Simulation summary

DFT-r2SCAN run on AgPd3O6 (space group Cmmm) finished: 4d-projected electron count per Ag site in the occupied bands = 9.5, silver 4d band centre (filled states only, Fermi level at zero) = -2.90 eV, 4d-projected electron count per Pd site in the occupied bands = 8.1, palladium 4d band centre (filled states only, Fermi level at zero) = -3.70 eV, 2p-projected electron count per O site in the occupied bands = 4.8, oxygen 2p band centre (filled states only, Fermi level at zero) = -4.08 eV
DFT-r2SCAN run on BiMgAtO6 (space group P312) finished: 6s-projected electron count per Bi site in the occupied bands = 1.8, band center ε_6s − E_VBM of occupied Bi states = -8.27 eV, 6p-projected electron count per Bi site in the occupied bands = 1.1, band center ε_6p − E_VBM of occupied Bi states = -4.19 eV, 6p-projected electron count per At site in the occupied bands = 1.5, band center ε_6p − E_VBM of occupied At states = -6.09 eV
r2SCAN+rVV10 run on C12H8CdN2O5 (space group P-1) finished: 2p-projected electron count per C site in the occupied bands = 2.6, band center ε_2p − E_VBM of occupied C states = -5.04 eV, 2p-projected electron count per O site in the occupied bands = 4.8, band center ε_2p − E_VBM of occupied O states = -2.91 eV
DFT-r2SCAN run on CaPd3In5 (space group Cmcm) finished: 4d-projected electron count per Pd site in the occupied bands = 9.4, palladium 4d band centre (filled states only, Fermi level at zero) = -3.19 eV, 5s-projected electron count per In site in the occupied bands = 1.1, indium 5s band centre (filled states only, Fermi level at zero) = -5.85 eV, 5p-projected electron count per In site in the occupied bands = 2.1, indium 5p band centre (filled states only, Fermi level at zero) = -3.22 eV
DFT-r2SCAN run on BaNiCuSi (space group P-3m1) finished: 5p-projected electron count per Ba site in the occupied bands = 6.0, barium 5p band centre (filled states only, Fermi level at zero) = -14.00 eV, 3d-projected electron count per Ni site in the occupied bands = 9.0, nickel 3d band centre (filled states only, Fermi level at zero) = -1.83 eV, 3d-projected electron count per Cu site in the occupied bands = 9.8, copper 3d band centre (filled states only, Fermi level at zero) = -3.55 eV
DFT-r2SCAN run on FePd5 (space group P-62m) finished: 3d-projected electron count per Fe site in the occupied bands = 6.3, iron 3d band centre (filled states only, Fermi level at zero) = -4.03 eV, 4d-projected electron count per Pd site in the occupied bands = 9.3, palladium 4d band centre (filled states only, Fermi level at zero) = -2.75 eV
r2SCAN+rVV10 run on CaLaBi (space group I4/mmm) finished: 6p-projected electron count per Bi site in the occupied bands = 4.3, bismuth 6p band centre (filled states only, Fermi level at zero) = -2.39 eV
DFT-r2SCAN run on BaSr2Ga2Sn2 (space group Immm) finished: 5s-projected electron count per Sn site in the occupied bands = 1.5, tin 5s band centre (filled states only, Fermi level at zero) = -7.19 eV, 5p-projected electron count per Sn site in the occupied bands = 3.6, tin 5p band centre (filled states only, Fermi level at zero) = -1.79 eV
DFT-r2SCAN run on Nb2Co3Ga2 (space group R3m) finished: 4d-projected electron count per Nb site in the occupied bands = 4.3, niobium 4d band centre (filled states only, Fermi level at zero) = -2.75 eV, 3d-projected electron count per Co site in the occupied bands = 7.9, cobalt 3d band centre (filled states only, Fermi level at zero) = -2.14 eV, 4s-projected electron count per Ga site in the occupied bands = 1.1, gallium 4s band centre (filled states only, Fermi level at zero) = -7.37 eV
r2SCAN+rVV10 run on C6H10Cl2CuN14 (space group P21/c) finished: 3d-projected electron count per Cu site in the occupied bands = 9.3, band center ε_3d − E_VBM of occupied Cu states = -2.42 eV, 2p-projected electron count per C site in the occupied bands = 2.7, band center ε_2p − E_VBM of occupied C states = -6.29 eV, 2p-projected electron count per N site in the occupied bands = 2.9, band center ε_2p − E_VBM of occupied N states = -5.30 eV
DFT-r2SCAN run on Ca2CeZrAs4 (space group P2/m) finished: 4p-projected electron count per As site in the occupied bands = 4.2, band center ε_4p − E_VBM of occupied As states = -1.86 eV
DFT-r2SCAN run on Au8Ga2Si (space group C2/m) finished: 5d-projected electron count per Au site in the occupied bands = 9.7, gold 5d band centre (filled states only, Fermi level at zero) = -4.85 eV, 4s-projected electron count per Ga site in the occupied bands = 1.4, gallium 4s band centre (filled states only, Fermi level at zero) = -6.60 eV, 4p-projected electron count per Ga site in the occupied bands = 2.3, gallium 4p band centre (filled states only, Fermi level at zero) = -4.28 eV
r2SCAN+rVV10 run on Y3AuTe2 (space group Fddd) finished: 5p-projected electron count per Te site in the occupied bands = 4.6, tellurium 5p band centre (filled states only, Fermi level at zero) = -3.94 eV
DFT-r2SCAN run on La3Mg2Au3Al (space group Amm2) finished: 5d-projected electron count per La site in the occupied bands = 2.4, lanthanum 5d band centre (filled states only, Fermi level at zero) = -2.15 eV, 4f-projected electron count per La site in the occupied bands = 0.2, lanthanum 4f band centre (filled states only, Fermi level at zero) = -1.76 eV, 5d-projected electron count per Au site in the occupied bands = 9.6, gold 5d band centre (filled states only, Fermi level at zero) = -5.13 eV
DFT-r2SCAN run on AgZn2MnSe4 (space group I-42m) finished: 4d-projected electron count per Ag site in the occupied bands = 9.8, silver 4d band centre (filled states only, Fermi level at zero) = -3.52 eV, 3d-projected electron count per Zn site in the occupied bands = 10, zinc 3d band centre (filled states only, Fermi level at zero) = -6.69 eV, 3d-projected electron count per Mn site in the occupied bands = 5.3, manganese 3d band centre (filled states only, Fermi level at zero) = -2.95 eV
r2SCAN+rVV10 run on SrPtBi3 (space group Pmn21) finished: 5d-projected electron count per Pt site in the occupied bands = 9.1, platinum 5d band centre (filled states only, Fermi level at zero) = -3.52 eV, 6s-projected electron count per Bi site in the occupied bands = 1.9, bismuth 6s band centre (filled states only, Fermi level at zero) = -11.17 eV, 6p-projected electron count per Bi site in the occupied bands = 3.5, bismuth 6p band centre (filled states only, Fermi level at zero) = -3.02 eV